Calculated properties

With Ziman's formula (on r2SCAN's electron-phonon coupling, with PBEsol's spin-orbit correction), we obtain for Rb2AuCd (R3m) a rise of the phonon-limited resistivity with temperature at 300 K in r2SCAN, with any correction for spin-orbit coupling of 0.338 % per K.
With r2SCAN, we obtain for Zr5Sn2C3(10-11) (#166) a surface energy of 1.90 J/m2.
Calculations on Ti2VO5 (#15) with r2SCAN+U yield a theoretical Kane energy of the transition across the least direct gap of 0.03 eV, a theoretical height of the onset of absorption above the band gap of 0.10 eV, a birefringence at 589 nm of 0.818 and a refractive index at 589 nm of 1.77.
Calculations on V3B4 (Immm) with r2SCAN yield a resistivity at 300 K of a square wire 8 nm wide in r2SCAN, with any correction for spin-orbit coupling of 18.4 μΩ cm, a Drude lifetime of the electrons at 300 K in r2SCAN, with any correction for spin-orbit coupling of 19.5 fs, a phonon-limited resistivity at 77 K by Ziman's formula in r2SCAN, with any correction for spin-orbit coupling of 0.37 μΩ cm, a plasma energy in r2SCAN, with any correction for spin-orbit coupling of 4.97 eV, a rise of the phonon-limited resistivity with temperature at 300 K in r2SCAN, with any correction for spin-orbit coupling of 0.493 % per K and a ratio of the highest to the lowest resistivity by direction of 1.31.
With r2SCAN, we obtain for NdCd6(100) (#123) a surface energy of 0.74 J/m2.
With r2SCAN, we obtain for BaSr5O6 (C2/m) a magnetic moment of 0.00 μB/atom.
Calculations on Sr3P4 (#43) with HSE06 yield a theoretical band gap of 1.51 eV.
Calculations on B3 zinc oxide with r2SCAN yield an electronic permittivity of 4.51, a lowest optical vibration at Γ of 390 cm⁻¹, a highest vibration at Γ, with the longitudinal shift of 559 cm⁻¹ and a mean frequency of the polar vibrations of 390 cm⁻¹. As measured, ZnO (P63mc) has an electronic permittivity of 3.7.